Calculated properties

We ran r2SCAN on MnLiSb (P4/nmm) (at a temperature of 300 K) and found that its 100 × F_cubic/F_harmonic at classical thermal displacements is 25, its four-phonon scattering as a percentage of all scattering of heat-carrying phonons is 11 and its coherences' conductivity κC as a percentage of total lattice thermal conductivity is 1.

When V3S2 (I4/mmm) is calculated with r²SCAN+rVV10, the net spin moment is 0.00 μB per atom.

We ran r2SCAN on ErNaO2 (R-3m) and found that its strongest IR peak position is 269 cm^-1, its IR intensity of the most intense mode is 1839 km/mol, its sum of IR intensities is 2348 km/mol and its wavenumber of the highest-lying longitudinal polar phonon is 563 cm^-1.

We ran r2SCAN on AuK2CsO2 (Pnma) and found that its high-frequency dielectric constant is 3.42, its ionic dielectric constant is 5.01, its real part of the refractive index is 1.85, its linear birefringence is 0.121, its R (below Eg) is 0.089 and its αel is 15.2 Å³ per formula unit.

When hexagonal dipalladium silicide is calculated with r2SCAN, the average phonon frequency of the Pd atoms is 136 cm^-1 and the average phonon frequency of the Si atoms is 279 cm^-1.

When holes in Ta2Ba2O7 (C2/m) is calculated with HSE06 + spin-orbit coupling, the thermopower at room temperature for a doping level of 1e+18 cm⁻³ is 693 uV/K, the thermopower at room temperature for a doping level of 1e+19 cm⁻³ is 495 uV/K, the thermopower at room temperature for a doping level of 1e+20 cm⁻³ is 299 uV/K and the thermopower at room temperature for a doping level of 1e+21 cm⁻³ is 120 uV/K.

We ran r²SCAN+U on CoSrAs2O7 (P21/c) (at a temperature of 300 K) and found that its 100 × F_cubic/F_harmonic at classical thermal displacements is 16, its four-phonon scattering as a percentage of all scattering of heat-carrying phonons is 7 and its coherences' conductivity κC as a percentage of total lattice thermal conductivity is 16.

When vanadyl molybdate (Cm) is calculated with r²SCAN+U+rVV10 (remark: without LO-TO splitting), the top zone-centre optical mode is 973 cm^-1.